Calculated properties

crystal	space group	functional	remark	formation energy [eV per atom]	observed
Rh6NiCu	C2/m	HSE06 hybrid DFT	-	-0.03	-
KHgCl3	Pm-3m	SevenNet-l3i5 (machine-learned potential)	-	-1.14	KHgCl3 (phase not stated): formation enthalpy -671.1 kJ/mol
In5C3P	P6_3mc	DFT-LDA	doubtful: it includes the strain energy of another functional's geometry	0.79	-
CaInNO	Pca2_1	SevenNet-l3i5 (machine-learned potential)	-	-1.30	-
Pb2Sn4CdHgTe8	Fmmm	PET-MAD-S 1.6 (machine-learned potential)	-	-0.33	-
Ga4Al3N7	R3m	r2SCAN+rVV10	doubtful: it includes the strain energy of another functional's geometry	-0.79	-
Sr2FeWSe6	Fm-3m	r2SCAN meta-GGA	-	-0.84	-
Pb3SnS3Se	R3m	PET-OMAD-S (machine-learned potential)	-	-0.52	-
Al7PSb6	I-4m2	PET-OMat-S (machine-learned potential)	-	-0.19	-
BeAg2GeS4	I-42m	HSE06 hybrid DFT	doubtful: it includes the strain energy of another functional's geometry	-0.47	-
CuZrPO5	C2/c	GGA-PBEsol	-	-2.39	-
HfZnGa	P63/mmc	r2SCAN meta-GGA	-	-0.44	-
ScAgS2	P3m1	GGA-PBEsol	-	-1.26	-
SrLa2SnO6	R-3	DFT-LDA	-	-3.15	-
NbFeGa5	P4/mmm	PET-OMat-S (machine-learned potential)	-	-0.18	-
Ag2AlBSe4	I-4	r2SCAN-L	-	-0.40	-
BaY2Hg4	Immm	r2SCAN+SOC	doubtful: it includes the strain energy of another functional's geometry	-0.64	-
monoclinic Ba2BiTaO6	-	r2SCAN meta-GGA	doubtful: it includes the strain energy of another functional's geometry	-2.81	-
MoPt3	R-3m	GGA-PBEsol	-	-0.19	-
InYAl	P-62m	mBEEF	doubtful: it includes the strain energy of another functional's geometry	-0.49	-
V2WFe	Fm-3m	HSE06 hybrid DFT	-	0.22	-
Hf2Se	P63/mmc	HSE06 hybrid DFT	-	-0.96	-
AgSi2Bi2As	Cc	PET-OMat-S (machine-learned potential)	-	0.28	-
CrNi2Ga	Pm-3m	MACE-MPA-0 (machine-learned potential)	not the ground state	-0.08	-